Simulation summary

a free film of α-PbO2-type (Pbcn) TiO2, with water at a chemical potential of -1.5 eV from a free molecule's energy at 0 K, from bulk and surface energies alone
functional: r²SCAN on r²SCAN+rVV10 geometries
remark: the same calculation in r2SCAN+rVV10 missed its lab check; probably wrong, as the bulk phases come out in the wrong order
thickness above which it is more stable than the rutile (P42/mnm) phase (at that phase's density): 11 nm